Simulation summary

compound, symmetry, functional, remark, hole mass (harmonic mean over directions) [m_e]
LuCuO2, R-3m, DFT (PBEsol), doubtful: two programs disagree under PBEsol, 1.383
potassium hexafluororuthenate(V), "R-3, no. 148", r2SCAN meta-GGA, doubtful: it relaxed to a cell whose proportions differ from the given one's by over 8%, 4.932